Computed values

| compound | symmetry | theory | permittivity at 633 nm (ε1) | permittivity at 633 nm (ε2) |
|---|---|---|---|---|
| Ba2PdCuSb2 | P-6m2 | r2SCAN+rVV10 | 5.1 | 10 |